r2SCAN+rVV10 gives Si3H8 adsorbed on a-SiO2 with a surface OH coverage of 4.1 per nm² (lateral cell area: 1.45 nm²) (remark: one patch of a glass that a learned potential made; the slab has a lower form) a d_min(H_mol–H_surf) of 1.86 angstrom.